Calculated properties

r2SCAN+rVV10 gives RbAgHfSe3 (Cmcm) a bulk modulus of 38 GPa.

DFT-r2SCAN predicts that TaVO4 (I41md, No. 109) has a bulk modulus of 232 GPa.